With optPBE-vdW, we obtain for cubic Mo2PtNiSi2 (#216) a magnetic moment of 0.21 Bohr magnetons per atom.
With r2SCAN meta-GGA, we obtain for tetragonal Ti3RuZn2 (#123) (+1% uniaxial strain along [001]) a DOS near EF (about ±0.2 eV) of 0.415 states/eV per atom, a strain energy of 0.405 meV/atom and a uniaxial stress (tension positive) of 1.067 GPa.
With DFT (PBEsol), we obtain for orthorhombic Ti6W5Ru (#71) a mean atomic volume of 15.3 Å³/atom.
Calculations on monoclinic HgBi2O4 (#12) with HISS yield a computed minimum direct band gap of 3.608 eV.
Calculations on monoclinic K2PdHg2Cl8 (#12) with PBEsol+DMFT yield a maximum long-time d-shell magnetic moment in the paramagnetic phase of 0.025 Bohr magnetons and a highest instantaneous on-site magnetic moment of the d electrons of 0.807 Bohr magnetons.
With r2SCAN meta-GGA, we obtain for trigonal ordered Sc4.5Al1.5N (#164) (at 4 GPa) a lattice parameter along the a axis of 6.176 Å, a c of 7.579 Å, a crystal density of 3.406 g cm⁻³, an average nearest-neighbor distance ⟨dNN⟩ of 2.364 Å, a smallest first-neighbour distance of aluminum of 3.084 Å and a longest Al bond length in the first coordination shell of 3.105 Å.
Calculations on Ag2Te2S (C2/m) (-3% uniaxial strain along [010]) with PET-OMat-S (machine-learned potential) yield a mean atomic volume of 27.7 Å³/atom.
Calculations on monoclinic MnSnSe4 (#10) (spins up-down-up-down) with rVV10 yield an average nearest-neighbor distance ⟨dNN⟩ of 2.570 Å.